At the DFT (r2SCAN) level, Mg2Zr2Rh3 (R-3m) shows a mean Bader charge (Mg) of 1.48 e, a mean Bader charge (Zr) of 1.57 e and a mean Bader charge (Rh) of -2.03 e.
At the DFT (r2SCAN) level, Co₂ZnIn (Pmmm) shows a mean Bader charge (Co) of -0.12 e, a mean Bader charge (Zn) of 0.07 e and a mean Bader charge (In) of 0.16 e.
According to DFT (r2SCAN), Ba₆Y₃Cu₉O₂₀ (P1̄) has a mean Bader charge (Ba) of 1.55 e, a mean Bader charge (Y) of 2.24 e, a mean Bader charge (Cu) of 1.03 e and a mean Bader charge (O) of -1.27 e.
At the DFT (r2SCAN) level, YbSb₂O₄Cl (P4/mmm) shows a mean Bader charge (Yb) of 2.18 e, a mean Bader charge (Sb) of 1.96 e, a mean Bader charge (O) of -1.34 e and a mean Bader charge (Cl) of -0.74 e.